When the (11-20) surface of Fe5Co in P-3m1 (4.0 Å film) is calculated with HSE06, the net magnetic moment μ is 2.75 Bohr magnetons per atom.
We ran r2SCAN on cadmium at the lithium position in LiHFeAsO5 in P-1 (1 in 4) (remark: not the ground state) and found that its calculated width of the largest electronic gap close to EF is 1.169 eV and its calculated E_LUMO − E_HOMO is 0.000 eV.